Calculated properties

W replacing Sc at the Σ3 (112) symmetric tilt boundary about [1-10] in Cu3Au-type Al3Sc, segregation site: most compressed Sc, boundary area per solute atom = 1.64 nm² / r2SCAN (remark: not checked against measurements) / impurity segregation energy with respect to a substitutional lattice site in bulk Al3Sc (negative if bound): -1.23 eV
Mn on the Sc site at the coincidence interface between Al3Sc(111) and N-terminated TiN(111), Γ = 1/0.87 atoms/nm², 1:4 interface supercell, twisted by 0°, TiN lattice strained -3.4% and -3.4% / PBEsol (remark: not checked against measurements; an idealized interface, with no sites tried inside the TiN) / E_seg,min (from a substitutional site in bulk Al3Sc, negative if bound): -0.25 eV
W_Al at the Al3Sc(111)/α-quartz SiO2(0001) coincidence interface with O-terminated SiO2, most compressed Al site, solute density 1/0.87 nm⁻², coincidence cell 3:4, twist 30°, ε(SiO2) = 1.7%, 1.7% / r2SCAN (remark: not checked against measurements; an idealized interface, with no sites tried inside the SiO2; the partner has distorted; a lower structure may exist) / impurity segregation energy with respect to a substitutional lattice site in bulk Al3Sc (negative if bound): 0.86 eV